diamond-cubic germanium, interstitial Li complexed with an Al substitutional, at the measured lattice, charge 0, atom: Li with 1 Al at 2.55 Å and 9 Ge at 2.55 to 2.87 Å, part of the defect | HSE06 ΔSCF on r2SCAN geometries (remark: such values missed their lab check, which had only other elements; one k-point can split like atoms by about 0.3 eV) | core-level Li 1s binding-energy shift (relative to interstitial Li at charge +1): -0.37 eV